OH-terminated amorphous SiO2 (4.1 OH nm⁻²), band of the Si-O stretch of OH bonded to Si (mixed with the motion of the slab's own bonds; the lower in wavenumber of 2 such; 2 modes per cell) at the reacting site before the step O-H* + O-HfBr3* → (O)2HfBr2* + HBr (earlier: HfBr4 binds at O-H and loses Br as HBr), 1.5 nm² cell; r²SCAN+rVV10 (remark: not checked against measurements; one small patch, and a learned potential made the glass); per-cell infrared absorption intensity for light polarized normal to the surface: 56 km/mol
H/Si(110) (H-capped everywhere but the reacting site), band of the Si-H stretch of SiH bonded to Si (one mode per cell) at the reacting site after the step Si2H5* → SiH* + SiH4(g) (at two bonded surface atoms (Si-Si2H5 and Si-H)), 1.3 nm² cell; r²SCAN+rVV10 (remark: not checked against measurements; the product may have lower forms); per-cell infrared absorption intensity for light polarized normal to the surface: 2.8 km/mol